Within GGA-PBEsol, SrCa3Co2Ag2N2 (Fmmm) is found to have an isotropic shear modulus μ (Hill approximation) of 43.48 GPa, a Young's modulus E in the Hill approximation of 110.3 GPa, a ν (Hill average) of 0.268, a polycrystalline longitudinal sound velocity of 5.144 km/s, a transverse acoustic velocity v_T in polycrystalline form of 2.895 km/s and a θ_D from the mean sound velocity of 364.4 K. Ge5C3 (P-43m, cubic) was studied in DFT-LDA, where its isotropic shear modulus μ (Hill approximation) equals 99.76 GPa, its Young's modulus E in the Hill approximation equals 242.6 GPa, its elastic modulus C11 equals 241.8 GPa, its elastic modulus C12 equals 92.76 GPa, its elastic modulus C44 equals 121.3 GPa and its ν (Hill average) equals 0.216. Within SevenNet-l3i5 (machine-learned potential), CeCoNiP2 (P4/nmm) is found to have an isotropic shear modulus μ (Hill approximation) of 54.38 GPa, a Young's modulus E in the Hill approximation of 147.0 GPa, an elastic modulus C11 of 236.3 GPa, an elastic modulus C12 of 110.5 GPa, an elastic modulus C13 of 134.3 GPa and an elastic modulus C33 of 257.0 GPa. Within PET-OMat-S (machine-learned potential), Al3In2P2Sb3 (Cm, monoclinic) is found to have an isotropic shear modulus μ (Hill approximation) of 29.04 GPa, a Young's modulus E in the Hill approximation of 73.53 GPa, a ν (Hill average) of 0.266, a hardness (Vickers, empirical estimate) of 4.385 GPa, a polycrystalline longitudinal sound velocity of 4.599 km/s and a transverse acoustic velocity v_T in polycrystalline form of 2.596 km/s. AuCuIn2Sn4 (P3m1, trigonal) was studied in PET-MAD-S 1.6 (machine-learned potential), where its isotropic shear modulus μ (Hill approximation) equals 14.97 GPa, its Young's modulus E in the Hill approximation equals 41.44 GPa, its elastic modulus C11 equals 83.66 GPa, its elastic modulus C12 equals 48.66 GPa, its elastic modulus C13 equals 47.62 GPa and its elastic modulus C33 equals 83.21 GPa. Ni7Pd2 (P-31m) was studied in EAM (force field), where its isotropic shear modulus μ (Hill approximation) equals 62.45 GPa, its Young's modulus E in the Hill approximation equals 165.7 GPa, its elastic modulus C11 equals 263.1 GPa, its elastic modulus C12 equals 118.9 GPa, its elastic modulus C13 equals 97.64 GPa and its elastic modulus C33 equals 278.6 GPa. Within BEEF-vdW, double perovskite Cs2NaInBr6 is found to have an isotropic shear modulus μ (Hill approximation) of 9.00 GPa, a Young's modulus E in the Hill approximation of 22.61 GPa, an elastic modulus C11 of 28.70 GPa, an elastic modulus C12 of 8.85 GPa and an elastic modulus C44 of 8.43 GPa. FeCu2Al4 (R3m, rhombohedral) (R3m order with 75% unlike pairs) was studied in PET-OMat-S (machine-learned potential), where its isotropic shear modulus μ (Hill approximation) equals 55.58 GPa, its Young's modulus E in the Hill approximation equals 142.8 GPa, its maximum zone-centre vibrational frequency of the computational cell equals 357.9 cm⁻¹, its relative energy vs. the R-3m ordering with 100% heteroatomic pairs equals 37.78 meV atom⁻¹, its ν (Hill average) equals 0.284 and its polycrystalline longitudinal sound velocity equals 6.110 km/s. ScAsTe (P4/nmm, tetragonal) was studied in PET-OMAD-S (machine-learned potential), where its isotropic shear modulus μ (Hill approximation) equals 38.29 GPa, its Young's modulus E in the Hill approximation equals 98.96 GPa, its elastic modulus C11 equals 129.1 GPa, its elastic modulus C12 equals 76.41 GPa, its elastic modulus C13 equals 48.61 GPa and its elastic modulus C33 equals 115.8 GPa. Within PET-OMAD-S (machine-learned potential), Ir7Hg (Fm-3m, cubic) (on the lattice of Ir7In) is found to have an isotropic shear modulus μ (Hill approximation) of 176.4 GPa, a Young's modulus E in the Hill approximation of 443.0 GPa, an elastic modulus C11 of 481.5 GPa, an elastic modulus C12 of 212.9 GPa, an elastic modulus C44 of 211.7 GPa and a ν (Hill average) of 0.256. Within PET-OMat-S (machine-learned potential), Mo2RhNi5 (Amm2) is found to have an isotropic shear modulus μ (Hill approximation) of 89.04 GPa, a Young's modulus E in the Hill approximation of 236.4 GPa, a ν (Hill average) of 0.328, a polycrystalline longitudinal sound velocity of 5.910 km/s, a transverse acoustic velocity v_T in polycrystalline form of 2.993 km/s and a θ_D from the mean sound velocity of 432.9 K. Within PET-OMAD-S (machine-learned potential), PtPdHgIn (Pmmm) is found to have an isotropic shear modulus μ (Hill approximation) of 29.22 GPa, a Young's modulus E in the Hill approximation of 82.21 GPa, a ν (Hill average) of 0.407, a polycrystalline longitudinal sound velocity of 3.518 km/s, a transverse acoustic velocity v_T in polycrystalline form of 1.395 km/s and a θ_D from the mean sound velocity of 182.8 K. Hf3Zr2TiAu6 (Cmm2, orthorhombic) was studied in PET-MAD-S 1.6 (machine-learned potential), where its isotropic shear modulus μ (Hill approximation) equals 56.84 GPa, its Young's modulus E in the Hill approximation equals 148.2 GPa, its ν (Hill average) equals 0.304, its polycrystalline longitudinal sound velocity equals 3.788 km/s, its transverse acoustic velocity v_T in polycrystalline form equals 2.010 km/s and its θ_D from the mean sound velocity equals 249.9 K. Sr2Zn2GeSn (P-6m2) was studied in PET-OMat-S (machine-learned potential), where its isotropic shear modulus μ (Hill approximation) equals 28.25 GPa, its Young's modulus E in the Hill approximation equals 68.14 GPa, its elastic modulus C11 equals 100.3 GPa, its elastic modulus C12 equals 20.42 GPa, its elastic modulus C13 equals 24.64 GPa and its elastic modulus C33 equals 39.36 GPa. Within r2SCAN meta-GGA, Li3NbO8 (I-42m, tetragonal) is found to have an isotropic shear modulus μ (Hill approximation) of 30.62 GPa, a Young's modulus E in the Hill approximation of 77.78 GPa, an elastic modulus C11 of 145.3 GPa, an elastic modulus C12 of 23.83 GPa and an elastic modulus C13 of 26.25 GPa. BaPbGe2O6 (Fm-3m, cubic) (on the lattice of SrPbGe2O6) was studied in r2SCAN meta-GGA, where its isotropic shear modulus μ (Hill approximation) equals 139.8 GPa, its Young's modulus E in the Hill approximation equals 346.9 GPa, its elastic modulus C11 equals 354.1 GPa, its elastic modulus C12 equals 157.1 GPa and its elastic modulus C44 equals 176.8 GPa. Within PET-OMAD-S (machine-learned potential), Al3B2As5 (Imm2, orthorhombic) is found to have an isotropic shear modulus μ (Hill approximation) of 50.91 GPa, a Young's modulus E in the Hill approximation of 127.5 GPa, a ν (Hill average) of 0.252, a hardness (Vickers, empirical estimate) of 7.687 GPa, a polycrystalline longitudinal sound velocity of 6.046 km/s and a transverse acoustic velocity v_T in polycrystalline form of 3.480 km/s. LaTaN2O (P4mm) was studied in SevenNet-l3i5+D3(BJ) (machine-learned potential), where its isotropic shear modulus μ (Hill approximation) equals 80.29 GPa, its Young's modulus E in the Hill approximation equals 208.0 GPa, its elastic modulus C11 equals 302.2 GPa, its elastic modulus C12 equals 135.3 GPa, its elastic modulus C13 equals 85.14 GPa and its elastic modulus C33 equals 310.8 GPa. Within GGA-PBEsol, FrMnAs (P4/nmm) is found to have an isotropic shear modulus μ (Hill approximation) of 6.75 GPa, a Young's modulus E in the Hill approximation of 15.16 GPa, a largest local magnetic moment (spin contribution) of 3.443 μB, a ν (Hill average) of 0.123, a polycrystalline longitudinal sound velocity of 1.561 km/s and a transverse acoustic velocity v_T in polycrystalline form of 1.023 km/s. CaYCu2Ga (Imm2, orthorhombic) was studied in MACE-MPA-0 (machine-learned potential), where its isotropic shear modulus μ (Hill approximation) equals 20.98 GPa, its Young's modulus E in the Hill approximation equals 56.05 GPa, its ν (Hill average) equals 0.335, its polycrystalline longitudinal sound velocity equals 3.994 km/s, its transverse acoustic velocity v_T in polycrystalline form equals 1.987 km/s and its θ_D from the mean sound velocity equals 243.1 K. Zn3WN4 (I-42m, tetragonal) was studied in GGA-PBEsol, where its isotropic shear modulus μ (Hill approximation) equals 63.12 GPa, its Young's modulus E in the Hill approximation equals 167.5 GPa, its elastic modulus C11 equals 220.1 GPa, its elastic modulus C12 equals 130.9 GPa and its elastic modulus C13 equals 133.6 GPa. Sc8Ru2LiZn (I4/mmm) was studied in PET-OMat-S (machine-learned potential), where its isotropic shear modulus μ (Hill approximation) equals 35.70 GPa, its Young's modulus E in the Hill approximation equals 91.11 GPa, its elastic modulus C11 equals 118.2 GPa, its elastic modulus C12 equals 52.17 GPa, its elastic modulus C13 equals 48.61 GPa and its elastic modulus C33 equals 84.89 GPa. Li2Sn2Se3 (C2/m, monoclinic) was studied in r2SCAN meta-GGA, where its isotropic shear modulus μ (Hill approximation) equals 17.13 GPa, its Young's modulus E in the Hill approximation equals 41.04 GPa, its ν (Hill average) equals 0.198, its polycrystalline longitudinal sound velocity equals 3.119 km/s and its transverse acoustic velocity v_T in polycrystalline form equals 1.914 km/s. Fe7Al2 (P-3m1, trigonal) was studied in PET-OMat-S (machine-learned potential), where its isotropic shear modulus μ (Hill approximation) equals 70.67 GPa, its Young's modulus E in the Hill approximation equals 182.8 GPa, its elastic modulus C11 equals 279.2 GPa, its elastic modulus C12 equals 91.80 GPa, its elastic modulus C13 equals 60.81 GPa and its elastic modulus C33 equals 345.1 GPa.